DFT results

crystal & symmetry & system & functional & result \\
\hline
MoB & I41/amd & (001) surface, slab: large & r²SCAN & fluorine adsorption energy calculated with the r²SCAN functional -0.83 eV \\
CaCuAs2O7 & P21/c & - & r²SCAN & bulk modulus B 57 GPa \\
AgCuIn2S4 & I-4 & - & r²SCAN & bulk modulus B 66 GPa \\
Ti4O & Pm-3m & - & r²SCAN & ΔE$_f$ -1.18 eV/atom \\
CdBaCl$_4$ & P4/nbm & - & an estimate of Ce³⁺'s light (r2SCAN+U ΔSCF and a learned potential's force constants) & estimated ΔE$_{Stokes}$(Ce³⁺) 0.14 eV; estimated FWHM of each of the two Ce³⁺ emission bands at room temperature 146 meV \\
Ga$_2$Mg$_5$La & Amm2 & - & r2SCAN+rVV10 & V/N 22.8 Å3/atom \\
PbCuSm & P6$_3$mc & (10$\bar{1}$2) surface & the study of adsorption in BEEF-vdW (on RPBE's structures) & BEEF-vdW ensemble spread in ΔE$_{ads}$(OH) 0.30 eV; Bayesian error estimate σ for the adsorption energy of chlorine (BEEF-vdW) 0.22 eV; BEEF-vdW ensemble uncertainty in the adsorption energy difference between Cl and OH 0.14 eV \\
CaSe$_2$C$_2$N$_2$ & C2/c & (001) surface & DD-RSH-CAM, as a correction to r2SCAN & DD-RSH-CAM electron affinity 2.61 eV; DD-RSH-CAM ionization potential of the most stable surface 7.90 eV \\